DFT results

Formula; Space group; Method; Result
AlZn2CsTe4; P2/c; HSEsol; net magnetic moment μ 0.00 μ_B/atom
Mg2AlTaO6; R3; DFT-HSE06; theoretical VBM–CBM gap 6.28 eV